DFT results

compound & symmetry & system & theory & lattice thermal conductivity within one 100 nm grain (a) [W/(m K)] & lattice thermal conductivity within one 100 nm grain (b) [W/(m K)] & lattice thermal conductivity within one 100 nm grain (c) [W/(m K)] \\
\hline
RuSbS & P2$_1$/c & evaluated at temperature T = 600 K & r²SCAN & 5.9 & 5.5 & 5.7 \\
Sm$_4$Si$_2$O$_7$S$_3$ & I4$_1$/amd & evaluated at temperature T = 300 K & r²SCAN & 1.3 & 1.3 & 1.0 \\